Simulation summary

Crystal, Space group, Functional, Result
Au1 Cl4 Cu1, C2/c, r²SCAN + spin-orbit coupling, spin-splitting energy ΔE (VB) 0.00 meV; VB spin-splitting coefficient α 0.00 eV Å; conduction band spin-splitting energy 0.00 meV; conduction-band spin-splitting coefficient α 0.00 eV Å
Ba3SrNi, Pm-3m, r2SCAN, Vzz(Ba) -5.37 ×10²¹ V/m²; EFG asymmetry parameter η at the Ba site 0.00; Ba quadrupolar coupling magnitude 30.7 MHz; position of the highest-frequency peak in the barium NQR spectrum 15.3 MHz; Vzz(Sr) 0.00 ×10²¹ V/m²; Vzz(Ni) 0.00 ×10²¹ V/m²
Ba3 Ga4 Zn2, P-6m2, r2SCAN, Js 0.006 T; spin polarization ratio at the Fermi level -16 %
C7H13CoN6, P21/m, r²SCAN + spin-orbit coupling, spin-splitting energy ΔE (VB) 0.00 meV; VB spin-splitting coefficient α 0.00 eV Å; conduction band spin-splitting energy 0.00 meV; conduction-band spin-splitting coefficient α 0.00 eV Å
Ag2TeS, Cm, HSE06, calculated minimum direct energy gap 1.34 eV; calculated E_gap with SO coupling 0.45 eV; calculated lowest direct energy gap with spin–orbit effects 1.29 eV
Ir1 O6 Sr1 Te1, P312, r2SCAN, average electron effective mass 13.00 m0
Ca2 Ni4 P3 Zn1, P-4m2, r2SCAN, hyperbolic window width 0.00 eV; average interband ε₂ between 800 and 2500 nm 26
Au2 Si1 Sr1 Zn1, I-4m2, r2SCAN, Zn quadrupolar coupling magnitude 7.82 MHz; position of the highest-frequency peak in the zinc NQR spectrum 2.35 MHz; Vzz(Si) -1.35 ×10²¹ V/m²; EFG asymmetry parameter η at the Si site 0.00